First-principles data

formula; space group; theory; result
TaCoNi2Al4; P4/mmm; MS-B86bl; "DOS within ~0.2 eV of E_F 0.386 states/eV per atom; spin polarisation near the Fermi level -5.53 %; largest single-site spin moment (m_max) 1.152 μ_B"
Mo3WSe8; R3m; HSE06+D3; "cell length a 6.535 Å; lattice parameter c 19.66 Å; crystallographic density D_x 7.559 g cm⁻³; avg. NN distance r_NN 2.507 Å"